DFT results

Si3Ge (space group P-4m2) in which Al replaces 3.12% of the Ge atoms (3.8×10²⁰ cm⁻³), chemically ordered alloy, periodic neutral impurities, r2SCAN lattice of the undoped host, spin-orbit coupling neglected / TASK on r²SCAN geometries (remark: not checked against measurements) / calculated Eg (undoped host): 0.757 eV
As-doped 4H-SiC (P6₃mc, 1.3×10²¹ cm⁻³, 2.78% of C sites substituted), neutral dopant in a periodic supercell, hexagonal site with 4 Si neighbors, undoped r2SCAN lattice parameters, 3m site symmetry, without SOC / HSE06 on r²SCAN geometries (remark: not checked against measurements) / calculated Eg (undoped host): 3.137 eV
Sb-doped SnO2 (P42/mnm, 6.25% of Sn sites substituted, 1.7×10²¹ cm⁻³), neutral dopants arranged periodically, fixed undoped r2SCAN cell, without spin-orbit interaction / LAK on r²SCAN geometries (remark: not checked against measurements) / calculated Eg (undoped host): 2.191 eV
Al-doped Si3Ge (P-4m2, 1.5×10²¹ cm⁻³, 4.17% of Si sites substituted), ordered alloy, periodic array of neutral dopants, site beside 2 Si and 2 Ge, at the undoped r2SCAN lattice, site symmetry mm2, no spin-orbit coupling / TASK on r²SCAN geometries (remark: not checked against measurements) / calculated Eg (undoped host): 0.756 eV
Br-substituted 2H-WS2 (P63/mmc, 6.25% of the S sublattice, 2.3×10²¹ dopants/cm³), layered bulk crystal, periodic neutral dopants, pristine r2SCAN+rVV10 cell, no SOC / LAK on r²SCAN+rVV10 geometries (remark: not checked against measurements) / calculated Eg (undoped host): 1.193 eV
tellurium-doped 4H-SiC (P6_3mc) with [Te_Si] = 3.8×10²⁰ cm⁻³ (0.781% of that sublattice), neutral dopant in a periodic supercell, hexagonal site with 4 C neighbors, undoped r2SCAN lattice parameters, 3m site symmetry, without SOC / LAK on r²SCAN geometries (remark: not checked against measurements) / calculated Eg (undoped host): 3.008 eV
Sb-doped 4H-SiC (P6₃mc, 1.0×10²¹ cm⁻³, 2.08% of C sites substituted), neutral dopant in a periodic supercell, hexagonal site with 4 Si neighbors, undoped r2SCAN lattice parameters, 3m site symmetry, without SOC / HSE06 on r²SCAN geometries (remark: not checked against measurements) / calculated Eg (undoped host): 3.136 eV
Al-substituted SiGe (F-43m, 0.926% Al occupancy on the Si site, 2.2×10²⁰ cm⁻³), chemically ordered alloy, periodic neutral impurities, r2SCAN lattice of the undoped host, spin-orbit coupling neglected / DFT-r2SCAN (remark: not checked against measurements) / calculated Eg (undoped host): 0.774 eV